Computed values

| crystal | symmetry | system | functional | mask's difference in best focus between two pitches [nm] | contrast of the mask's dense lines [%] |
|---|---|---|---|---|---|
| inverse spinel NiFe2O4 | P4122 | gap: HSE06 | Meep, on r2SCAN+U with the gap of HSE06 | 6.7 | 99.6 |